polar orthorhombic (Pca21) ZrO2 with Y on 3.12% of the cation sites, Ga on 3.12% of the cation sites and compensating vacancies on 1.56% of the O sites (stress-free, one quasi-random Zr30YGaO63 cell) was studied in DFT-r2SCAN (remark: not checked against measurements), where its Hill-averaged bulk modulus equals 199 GPa and its G_VRH equals 94 GPa.
monoclinic (P21/c) HfO2 with Lu on 6.25% of the cation sites and Nb on 6.25% of the cation sites (stress-free, one quasi-random Hf28Lu2Nb2O64 cell) was studied in r²SCAN+rVV10 (remark: not checked against measurements), where its Hill-averaged bulk modulus equals 184 GPa and its G_VRH equals 101 GPa.
tetragonal (P42/nmc) ZrO₂ co-doped with Al on 12.5% and Ge on 6.25% of the cation sites, with compensating vacancies on 3.12% of the O sites (σ = 0, single SQS configuration, Zr₂₆Al₄Ge₂O₆₂) was studied in r²SCAN+rVV10 (remark: not checked against measurements; the tetragonal cell is distorted, and is tetragonal only on average), where its Hill-averaged bulk modulus equals 183 GPa and its G_VRH equals 60 GPa.
ZrO₂ in the polar orthorhombic Pca2_1 structure doped with Si at 6.25% of cation sites and containing uncompensated O vacancies at 3.12% of O sites (σ = 0, single SQS configuration, Zr₃₀Si₂O₆₂) was studied in r²SCAN+rVV10 (remark: not checked against measurements), where its Hill-averaged bulk modulus equals 200 GPa and its G_VRH equals 88 GPa.
Within r²SCAN+rVV10, orthorhombic Pca2_1 ZrO₂ with La and Y on 3.12% and 3.12% of the cation sites and compensating V_O on 1.56% of the O sites (σ = 0, single SQS configuration, Zr₃₀LaYO₆₃) (remark: not checked against measurements) is found to have a Hill-averaged bulk modulus of 199 GPa and a G_VRH of 101 GPa.
polar orthorhombic (Pca21) HfO2 with Si on 6.25% of the cation sites, with the dopants filling adjacent cation planes in turn, normal to the polar phase's c axis (stress-free, Hf30Si2O64 cell) was studied in DFT-HSE06 (remark: not checked against measurements; uncertain, as one strain is very soft), where its Hill-averaged bulk modulus equals 181 GPa and its G_VRH equals 86 GPa.
orthorhombic Pca2_1 ZrO₂ with La and Si on 12.5% and 6.25% of the cation sites and compensating V_O on 3.12% of the O sites (σ = 0, single SQS configuration, Zr₂₆La₄Si₂O₆₂) was studied in DFT (LDA) (remark: not checked against measurements; the polar phase is strongly distorted), where its Hill-averaged bulk modulus equals 182 GPa and its G_VRH equals 71 GPa.
polar orthorhombic (Pca21) ZrO2 with Gd on 6.25% of the cation sites and Nb on 6.25% of the cation sites (stress-free, one quasi-random Zr28Gd2Nb2O64 cell) was studied in r²SCAN+rVV10 (remark: not checked against measurements), where its Hill-averaged bulk modulus equals 202 GPa and its G_VRH equals 104 GPa.
Within DFT-HSE06, polar orthorhombic (Pca21) Hf0.25Zr0.75O2 with Ca on 3.12% of the cation sites and compensating vacancies on 1.56% of the O sites (stress-free, one quasi-random Zr24Hf7CaO63 cell) (remark: not checked against measurements) is found to have a Hill-averaged bulk modulus of 207 GPa and a G_VRH of 103 GPa.
ZrO₂:Y (12.5 cat%) in the monoclinic P21/c phase with compensating V_O on 3.12% of sites (σ = 0, single SQS configuration, Zr₂₈Y₄O₆₂) was studied in r²SCAN+rVV10 (remark: not checked against measurements), where its Hill-averaged bulk modulus equals 181 GPa and its G_VRH equals 85 GPa.
orthorhombic Pca2_1 ZrO₂ with Y and Ge on 6.25% and 3.12% of the cation sites and compensating V_O on 1.56% of the O sites (σ = 0, single SQS configuration, Zr₂₉Y₂GeO₆₃) was studied in DFT-HSE06 (remark: not checked against measurements), where its Hill-averaged bulk modulus equals 196 GPa and its G_VRH equals 91 GPa.
Within r²SCAN+rVV10, lanthanum- and fluorine-doped tetragonal HfO₂ (space group P42/nmc) with La on 6.25% of the cation sites and F on 3.12% of the anion sites (σ = 0, single SQS configuration, Hf₃₀La₂O₆₂F₂) (remark: not checked against measurements; the tetragonal cell is distorted, and is tetragonal only on average) is found to have a Hill-averaged bulk modulus of 187 GPa and a G_VRH of 42 GPa.
polar orthorhombic HfO₂ (space group Pca2_1) with 6.25% of the cations replaced by Al and 6.25% by Nb (σ = 0, single SQS configuration, Hf₂₈Al₂Nb₂O₆₄) was studied in DFT-r2SCAN (remark: not checked against measurements), where its Hill-averaged bulk modulus equals 191 GPa and its G_VRH equals 105 GPa.
Within r²SCAN+rVV10, Pca2₁ HfO₂ with 3.12% Sr on cation sites, compensated by vacancies on 1.56% of O sites (σ = 0, single SQS configuration, Hf₃₁SrO₆₃) (remark: not checked against measurements) is found to have a Hill-averaged bulk modulus of 217 GPa and a G_VRH of 113 GPa.
orthorhombic Pca2_1 Hf₀.₅Zr₀.₅O₂ with Y and Ce on 6.25% and 3.12% of the cation sites and compensating V_O on 1.56% of the O sites (σ = 0, single SQS configuration, Zr₁₅Hf₁₄Y₂CeO₆₃) was studied in DFT-r2SCAN (remark: not checked against measurements), where its Hill-averaged bulk modulus equals 205 GPa and its G_VRH equals 100 GPa.
Within DFT-PBEsol, polar orthorhombic HfO₂ (space group Pca2_1) with 12.5% of the cations replaced by Al and 12.5% by Nb (σ = 0, single SQS configuration, Hf₂₄Al₄Nb₄O₆₄) (remark: not checked against measurements; uncertain, as one strain is very soft) is found to have a Hill-averaged bulk modulus of 133 GPa and a G_VRH of 77 GPa.